First-principles data

NbO₅Ta (Immm, orthorhombic); PBE; lattice constant a: 3.861 Å; lattice constant b: 7.767 Å; lattice constant c: 13.16 Å; density: 5.957 g/cm³; mean distance to the nearest neighbour: 1.942 Å; shortest distance from O to its first shell of neighbours: 1.908 Å
Cd3S2Se (C2); PBE+D3(BJ) (remark: doubtful); shear modulus (Hill average): 19.22 GPa; Young's modulus (Hill average): 37.10 GPa; Poisson's ratio (Hill average): -0.035; longitudinal speed of sound in a polycrystal: 2.482 km/s; transverse speed of sound in a polycrystal: 1.784 km/s; elastic Debye temperature: 205.0 K
LaMoN3 (P4mm); PET-OMat-S (machine-learned potential); volume: 13.9 Å³/atom
C₂GePb₅ (R3m, rhombohedral); PBEsol; density of states within about 0.2 eV of the Fermi level: 0.326 states/eV per atom